{"compound": "AgCsC2", "space_group": "#131", "system": "neutral hydrogen interstitial defect, 32-atom cell, from the pure elements", "method": "DFT (LDA)", "remark": "doubtful: it includes the strain energy of another functional's geometry", "formation energy [eV]": 0.9}